{"compound": "the gas-phase ion-pair formation e⁻ + [LiI]2 → LiI⁺ + LiI⁻ + e⁻", "method": "CCSD(T)//ωB97X-D3(BJ)", "remark": "not checked against measurements", "thermochemical threshold E_th(0 K) [eV]": 9.32}
{"compound": "gas-phase ion-pair formation e⁻ + BBr3(PMe3) → BBr3⁻ + PMe3⁺ + e⁻", "method": "B2GP-PLYP-D3(BJ)//ωB97X-D3(BJ)", "remark": "not checked against measurements", "thermochemical threshold E_th(0 K) [eV]": 8.45}
{"compound": "gas-phase ion-pair formation e⁻ + Ga(allyl)Me2 → GaMe2⁺ + allyl⁻ + e⁻", "method": "B2GP-PLYP-D3(BJ)//ωB97X-D3(BJ)", "remark": "not checked against measurements", "thermochemical threshold E_th(0 K) [eV]": 8.00}
{"compound": "the gas-phase dissociative electron attachment e⁻ + InMe2 → InMe + CH3⁻", "method": "ωB97M-V//ωB97X-D3(BJ)", "remark": "not checked against measurements", "thermochemical threshold E_th(0 K) [eV]": 1.06}
{"compound": "the gas-phase dissociative electron attachment e⁻ + CdI → Cd + I⁻", "method": "ωB97M-V//ωB97X-D3(BJ)", "remark": "not checked against measurements", "thermochemical threshold E_th(0 K) [eV]": -1.93}
{"compound": "O⁻ + TeOBr⁺ ion-pair channel of gas-phase TeO2Br under electron impact", "method": "r2SCAN-D4//ωB97X-D3(BJ)", "remark": "not checked against measurements", "thermochemical threshold E_th(0 K) [eV]": 10.18}
{"compound": "gas-phase dissociative ionization e⁻ + MgEt(NH2) → MgEt⁺ + NH2 + 2 e⁻", "method": "ωB97M-V//ωB97X-D3(BJ)", "remark": "not checked against measurements", "thermochemical threshold E_th(0 K) [eV]": 10.00}
{"compound": "the gas-phase dissociative ionization e⁻ + RuFCl → RuCl⁺ + F + 2 e⁻", "method": "ωB97M-V//ωB97X-D3(BJ)", "remark": "not checked against measurements", "thermochemical threshold E_th(0 K) [eV]": 13.02}
{"compound": "gas-phase dissociative electron attachment e⁻ + AcOEt → CH3C(O)OCH2⁻ + CH3", "system": "parent molecule: ethyl acetate", "method": "B2GP-PLYP-D3(BJ)//ωB97X-D3(BJ)", "remark": "not checked against measurements", "thermochemical threshold E_th(0 K) [eV]": 3.25}
{"compound": "the gas-phase dissociative electron attachment e⁻ + HNEt2 → NEt2⁻ + H", "system": "parent molecule: diethylamine", "method": "CCSD(T)//ωB97X-D3(BJ)", "remark": "not checked against measurements", "thermochemical threshold E_th(0 K) [eV]": 3.24}
{"compound": "F⁻ + NbO⁺ ion-pair channel of gas-phase NbOF under electron impact", "method": "B2GP-PLYP-D3(BJ)//ωB97X-D3(BJ)", "remark": "not checked against measurements", "thermochemical threshold E_th(0 K) [eV]": 9.55}
{"compound": "formation of the NH2⁺/ReO2⁻ ion pair in electron collisions with free ReO2(NH2) molecules", "method": "ωB97M-V//ωB97X-D3(BJ)", "remark": "not checked against measurements", "thermochemical threshold E_th(0 K) [eV]": 13.22}
{"compound": "gas-phase dissociative electron attachment e⁻ + TiMeF2 → TiMeF + F⁻", "method": "PBE0-D3(BJ)//ωB97X-D3(BJ)", "remark": "not checked against measurements", "thermochemical threshold E_th(0 K) [eV]": 3.09}
{"compound": "gas-phase dissociative electron attachment e⁻ + MoCl2(NMe2) → MoCl2 + NMe2⁻", "method": "B2GP-PLYP-D3(BJ)//ωB97X-D3(BJ)", "remark": "not checked against measurements", "thermochemical threshold E_th(0 K) [eV]": 3.09}
{"compound": "gas-phase dissociative electron attachment e⁻ + C5Me5H → C10H15 (SMILES [CH2]C1=C(C)C(C)C(C)=C1C) + H⁻", "system": "parent molecule: pentamethylcyclopentadiene", "method": "r2SCAN-D4//ωB97X-D3(BJ)", "remark": "not checked against measurements", "thermochemical threshold E_th(0 K) [eV]": 2.66}
{"compound": "gas-phase dissociative ionization e⁻ + Ir(allyl)(CO)2 → Ir(CO)2⁺ + allyl + 2 e⁻", "method": "B2GP-PLYP-D3(BJ)//ωB97X-D3(BJ)", "remark": "not checked against measurements; a ground state's spin is unsure", "thermochemical threshold E_th(0 K) [eV]": 12.19}
{"compound": "gas-phase dissociative electron attachment e⁻ + GeCl(NMe2)2 → Ge(NMe2)2 + Cl⁻", "method": "PBE0-D3(BJ)//ωB97X-D3(BJ)", "remark": "not checked against measurements", "thermochemical threshold E_th(0 K) [eV]": -1.18}
{"compound": "the gas-phase dissociative electron attachment e⁻ + InH2Me → InH2 + CH3⁻", "method": "r2SCAN-D4//ωB97X-D3(BJ)", "remark": "not checked against measurements", "thermochemical threshold E_th(0 K) [eV]": 2.59}
{"compound": "gas-phase dissociative electron attachment e⁻ + Ru(Me-amd)(CO) → Ru(CO) + Me-amd⁻", "system": "Me-amd: N,N'-dimethylacetamidinato", "method": "ωB97M-V//ωB97X-D3(BJ)", "remark": "not checked against measurements", "thermochemical threshold E_th(0 K) [eV]": 1.74}
{"compound": "gas-phase dissociative electron attachment e⁻ + NbO(OMe)3 → NbO(OMe)2⁻ + OCH3", "method": "PBE0-D3(BJ)//ωB97X-D3(BJ)", "remark": "not checked against measurements", "thermochemical threshold E_th(0 K) [eV]": 3.71}
{"compound": "appearance of Cl⁺ from gaseous La(SiH3)Cl2 under electron impact (co-products: La(SiH3)Cl + 2 e⁻)", "method": "CCSD(T)//ωB97X-D3(BJ)", "remark": "not checked against measurements", "thermochemical threshold E_th(0 K) [eV]": 18.19}
{"compound": "the gas-phase dissociative electron attachment e⁻ + Ti(OEt) → Ti + OEt⁻", "method": "B2GP-PLYP-D3(BJ)//ωB97X-D3(BJ)", "remark": "not checked against measurements; a ground state's spin is unsure", "thermochemical threshold E_th(0 K) [eV]": 2.23}
{"compound": "gas-phase ion-pair formation e⁻ + RhCp(CO)(PH3) → Rh(CO)(PH3)⁺ + Cp⁻ + e⁻", "method": "PBE0-D3(BJ)//ωB97X-D3(BJ)", "remark": "not checked against measurements; a ground state's spin is unsure", "thermochemical threshold E_th(0 K) [eV]": 8.79}
{"compound": "gas-phase dissociative electron attachment e⁻ + GeMe3F → GeMe2F⁻ + CH3", "method": "ωB97M-V//ωB97X-D3(BJ)", "remark": "not checked against measurements", "thermochemical threshold E_th(0 K) [eV]": 1.70}